{"formula": "inverse perovskite Ti3InC", "case": "temperature: 300", "xc": "Boltzmann equation in r²SCAN", "remark": "without scattering by electrons; metallic, and in good metals electrons carry most of the heat; the lattice part leaves out scattering by electrons, so may be too high", "average κ_L at room temperature (BTE, r2SCAN) [W m⁻¹ K⁻¹]": 16.55, "lowest directional κ_L at room temperature (r2SCAN, phonon BTE) [W m⁻¹ K⁻¹]": 16.55, "anisotropy factor κ_lat(max)/κ_lat(min) at room temperature from the BTE with the r2SCAN meta-GGA": 1.00}